Simulation summary

Compound & Symmetry & Case & Functional & Remark & Formation energy [eV] \\
\hline
Ga6N3P2As & No. 6 & neutral N vacancy (site 2 of 3), 24-atom cell, from the pure elements & HSE06 hybrid DFT & doubtful: it includes the strain energy of another functional's geometry & 2.42 \\
Y2CoNi3Ga4 & P-4m2 & neutral Ga vacancy (site 1 of 3), 30-atom cell, from the pure elements & r2SCAN meta-GGA & - & 1.75 \\
Pt5ZnAl2 & No. 65 & neutral Al on the Zn site, 32-atom cell, from the pure elements & HSE06 hybrid DFT & doubtful: it includes the strain energy of another functional's geometry & -1.24 \\
Ga3Al2P3Sb2 & No. 8 & neutral P on the Al site, 30-atom cell, from the pure elements & r2SCAN+D3(BJ)+SOC & doubtful: it includes the strain energy of another functional's geometry & 2.95 \\
Hf3C2N & No. 164 & neutral N vacancy, 54-atom cell, from the pure elements & DFT (PBEsol) & - & 3.23 \\
Cs2WClBr5 & I4mm & neutral W interstitial, 36-atom cell, from the pure elements & optPBE-vdW & doubtful: it includes the strain energy of another functional's geometry & 2.87 \\
YTi3Pd12 & No. 123 & neutral Pd vacancy (site 2 of 5), 32-atom cell, from the pure elements & r2SCAN meta-GGA & - & 2.19 \\
Sr4TaTi3O12 & No. 229 & neutral interstitial O, 40-atom cell, from the pure elements & GAM & doubtful: it includes the strain energy of another functional's geometry & 0.57 \\
Sc4As2SeS & No. 10 & neutral N interstitial defect, 32-atom cell, from the pure elements & BEEF-vdW & doubtful: it includes the strain energy of another functional's geometry & 0.83 \\
Sn3Ge4Si5 & No. 6 & neutral Ge on the Si site (site 3 of 5), 24-atom cell, from the pure elements & r2SCAN meta-GGA & - & -0.08 \\
LaYGeSe & No. 160 & neutral Ge on the Se site, 28-atom cell, from the pure elements & r2SCAN+SOC & doubtful: it includes the strain energy of another functional's geometry & 3.47 \\
Ca2Pt3PdSi4 & No. 21 & neutral interstitial Pt, 30-atom cell, from the pure elements & r2SCAN meta-GGA & doubtful & 1.07 \\
Sc5Ti3N8 & R-3m & neutral N vacancy (next to 4 Sc and 2 Ti), 32-atom cell, from the pure elements & DFT (PBEsol) & - & 3.83 \\
FrNiBr3 & No. 194 & neutral Ni on the Br site, 30-atom cell, from the pure elements & r2SCAN meta-GGA & - & 4.99 \\
Pb3CdSeTe3 & No. 47 & neutral Pb on the Te site (site 1 of 2), 32-atom cell, from the pure elements & mBEEF & doubtful: it includes the strain energy of another functional's geometry & 1.72 \\
TiNi3Si4 & No. 6 & neutral interstitial Ti, 32-atom cell, from the pure elements & vdW-DF2 & doubtful: it includes the strain energy of another functional's geometry & 1.07 \\
Si5CGe4 & No. 82 & neutral C vacancy, 40-atom cell, from the pure elements & optPBE-vdW & doubtful: it includes the strain energy of another functional's geometry & 2.09 \\
Hf6CuZn5 & C2/m & neutral Hf vacancy (next to 1 Cu and 7 Zn), 24-atom cell, from the pure elements & r2SCAN+SOC & doubtful: it includes the strain energy of another functional's geometry & 1.88 \\
Ba2HfS4 & No. 11 & neutral Hf on the Ba site (6-fold site), 28-atom cell, from the pure elements & r2SCAN meta-GGA & - & 4.55 \\
Y4Pd3Ge & No. 25 & neutral H interstitial defect, 32-atom cell, from the pure elements & PET-OMat-S (machine-learned potential) & - & -0.53 \\
Al3PAsSb & No. 21 & neutral Sb vacancy (site 2 of 2), 72-atom cell, from the pure elements & DFT (PBEsol) & - & 1.91 \\
zinc monoxide & No. 156 & neutral O vacancy (site 1 of 6), 36-atom cell, O-rich & DFT (PBEsol) & - & 3.79 \\
Ba8Pt5 & No. 38 & neutral Ba vacancy (9-fold site), 26-atom cell, Pt-rich & HSE06 hybrid DFT & doubtful: it includes the strain energy of another functional's geometry & 0.24 \\
C14 MgIr2 & - & neutral Ir vacancy (12-fold site), 36-atom cell, Ir-rich & DFT (PBEsol) & - & 1.28 \\
LiBaOH & P4/nmm & neutral O vacancy, 32-atom cell, from the pure elements & DFT-LDA & doubtful: it includes the strain energy of another functional's geometry & 6.62 \\
La2Ir4CuGa3 & No. 115 & neutral Ga vacancy (4-fold site), 30-atom cell, from the pure elements & r2SCAN meta-GGA & - & 2.76 \\
Ag3Zn3Al2 & C2/m & neutral Al-on-Ag antisite (14-fold site), 32-atom cell, from the pure elements & MACE-MPA-0 (machine-learned potential) & - & 0.29 \\
Ta3W2Mo & Pm & neutral Ta vacancy (next to 5 Ta and 3 W), 36-atom cell, from the pure elements & HSE06 hybrid DFT & doubtful: it includes the strain energy of another functional's geometry & 4.00 \\
Ti2Nb8Ge3Si3 & No. 1 & neutral Ge on the Nb site (site 2 of 4), 32-atom cell, from the pure elements & optB88-vdW & doubtful: it includes the strain energy of another functional's geometry & 1.94 \\
Ga3Al3As4Sb2 & No. 156 & neutral Ga on the Al site (site 3 of 3), 48-atom cell, from the pure elements & DFT (PBEsol) & - & 0.03 \\
Ga5AlN6 & No. 6 & neutral Ga vacancy (site 1 of 5), 24-atom cell, from the pure elements & DFT (PBEsol) & - & 7.43 \\
Ba2Ag4BiAs3 & P-4m2 & neutral Bi-on-As antisite (5-fold site), 30-atom cell, from the pure elements & BEEF-vdW & doubtful: it includes the strain energy of another functional's geometry & 0.82 \\